First-principles data

Sc2Si (P-62m, No. 189) (cell parameters taken from Ti2Si) was studied in DFT-HSE06, where its theoretical band gap equals 0.0 eV.